DFT results

With r2SCAN on HSE06 geometries, we obtain for Ti replacing In complexed with C replacing O in c-diindium trioxide (charge +2, spin 1/2, on the In site with 6 O at a mean 2.19 Å, about C1 symmetry, nucleus: C with 1 O at 1.37 Å, 1 Ti at 1.99 Å and 2 In at 2.40 to 2.46 Å, part of the defect and with the most spin) (remark: in a test radical the isotropic part was over 25% off the all-electron value) a ¹³C Fermi contact term a of 93.3 MHz and an axial component b of the carbon-13 hyperfine tensor (A∥ = a + 2b) of 50.1 MHz.

Calculations on the band of the rock of CH3 bonded to N (mixed with the N-C stretch of CH3 bonded to N; antisymmetric deformation of CH3 bonded to N; the highest in wavenumber of 3 such; one mode per cell) at the reacting site after the step O-Hf(C5H5)(NMe2)2* → O-HfH(C5H5)(NMe2)* + MeN=CH2 (earlier: HfCp(NMe2)3 binds at O-H and loses NMe2 as HNMe2) on α-cristobalite SiO2(101) with 4.9 single silanols per nm² (1.6 nm² cell) with r2SCAN+rVV10 (remark: such values missed their lab check in r2SCAN+rVV10; the product may have lower forms) yield a harm. freq. of 1286 cm^-1.

Calculations on Ir(CH2CHCH2)(CO)_ads on iridium (100) with rev-vdW-DF2 (remark: this method missed its lab check) yield a formation energy relative to Ir(s), CH4(g), H2O(g) and H2(g) of 2.67 eV.

With rev-vdW-DF2, we obtain for a bilayer of MoSiGeN4 (N-Ge-N-Mo-N-Si-N from the bottom) on MoSi2N4 midway between AbBcBbA BcCaCcB and AbBcBbA CaAbAaC stacking (sites lettered from the bottom, anions in capitals, strained to a common lattice) (remark: not checked against measurements) an energy referenced to the AbBcBbA BcCaCcB stacking configuration of 14.00 meV per unit cell, a perpendicular distance between facing atomic planes of neighbouring layers of 3.031 Å and a potential step ΔV (upper minus lower vacuum) of 578.6 mV.